Calculated properties

HSE06 ΔSCF on r2SCAN+rVV10 geometries gives a surface Hf atom (bonded to 6 O and H; 1.6 Å below the adsorbate-free surface's top heavy atom) beside the adsorbed product of the step O-SiH2(NEt2)* + H2O → O-SiH2(OH)* + HNEt2 (earlier: SiH2(NEt2)2 binds at O-H and loses NEt2 as HNEt2) on surface-hydroxylated m-HfO2(-111) (2.3 OH_t and 2.3 OH_br per nm²) (coverage = 0.76/nm2) (remark: its lab check passed, but had no case like this; the product may have lower forms; less sure for a transition metal in a compound) an EB(Hf 4f7/2) − EB(substrate Hf 4f7/2) of 0.03 eV.